compound  system  functional  remark  Si 2p binding energy shift with respect to the average in the interior of defect-free silicon [eV]  ΔE_init(Si 2p) relative to the mean binding energy inside the defect-free Si [eV]  screening contribution to the Si 2p binding-energy shift with respect to the average inside the silicon without the defect [eV]
SiO2-covered Si(001) (model #3)  Si atom (bonded to 2 O at 1.64 to 1.92 Å and 2 Si at 2.35 to 2.38 Å; 4.1 Å from the defect's centre; 0.9 Å into the Si from the interface) at a Si vacancy (charge 0; 0.6 Å into the Si from the interface) in a stack  PBEsol ΔSCF on HSE06 geometries  atoms' shifts narrowly missed their lab check; one small model of the interface; includes a wider rearrangement of the stack; atoms move off their sites; the frozen core made Si's shifts 12% too large in test molecules  1.96  1.53  0.43